First-principles data

Task: estimate the r2SCAN result for BaGa4 (space group I4/mmm).
Answer: modulus of rigidity 36 GPa and Young's modulus (Y) 89 GPa

Q: What does the RPA on a reaction (on r²SCAN's orbitals) give for fluorite-type LaH2 (reaction: release_H2)?
A: The ΔE_RPA for H2 evolution is 1.98 eV per molecule.

Task: estimate the r²SCAN+rVV10 result for HfO(NO3)2 (space group P-1, triclinic).
Answer: volumetric mass density 4.52 g/cc, energy above the convex hull of competing phases 10 meV per atom and E_coh 4.94 eV atom⁻¹

Q: What does an optimally tuned hybrid with spin-orbit coupling give for SrLuCuTe3 (space group Cmcm, orthorhombic)?
A: The theoretical E_gap is 1.32 eV.

Task: estimate the r2SCAN result for CoBeB (space group Cc).
Answer: volumetric mass density 5.74 g/cc, energy above the convex hull of competing phases -9 meV per atom, E_coh 5.18 eV atom⁻¹ and density of states at the Fermi energy 0.23 per eV per atom

Task: estimate the r²SCAN+rVV10 result for Mg2Sc2Te5 (space group C2/m, monoclinic).
Answer: ΔEf -1.25 eV atom⁻¹

Task: estimate the r²SCAN+U result for Ni2ZrO4 (space group P41, tetragonal).
Answer: volume per atom 11.6 Å3/atom

Q: What does r²SCAN+rVV10 give for Zn2Sb2S5 (space group P2, monoclinic)?
A: The magnetic moment per atom is 0.00 μB/atom.

Q: What does r²SCAN+rVV10 give for CaPtTe (space group F-43m, cubic)?
A: The K0 is 79 GPa.

Q: What does r2SCAN give for Ag2SiO5 (space group P1, triclinic) (remark: the magnetic order is undecided)?
A: The magnetic moment per atom is 0.03 μB/atom.

Q: What does r2SCAN give for Pt4Ge (space group P-1)?
A: The volume per atom is 15.4 Å3/atom.

Q: What does r2SCAN give for Ba3ZrO5 (space group P63/mmc)?
A: The volume per atom is 18.8 Å3/atom.

Task: estimate the r²SCAN+U result for FeTiO3F (space group Cc, monoclinic).
Answer: volumetric mass density 4.36 g/cc and energy above the convex hull of competing phases 18 meV per atom
In the lab, FeTiO3F (rutile, P42/mnm) shows a density of 4.39 g/cm³ (X-ray density, X-ray cell).

Q: What does r²SCAN+U give for BaFe2O4 (space group Cc, monoclinic)?
A: The magnetic moment per atom is 0.00 μB/atom.

Q: What does constrained RPA (on r²SCAN's bands without spin) give for Ba3Mo2O7 (space group I4/mmm)?
A: The cRPA Hund's coupling J for the frontier d bands is 0.28 eV, the ratio (cost of electron transfer between two ions)/(orbital broadening by hopping) is 0.81, the cRPA U/W ratio of the frontier d bands is 0.86 and the on-site Coulomb repulsion U in the frontier d bands from constrained RPA is 2.9 eV.

Task: estimate the r2SCAN result for the (0001) facet of Zr2InB2 (space group P-6m2, hexagonal).
Answer: specific surface energy 1.66 J/m2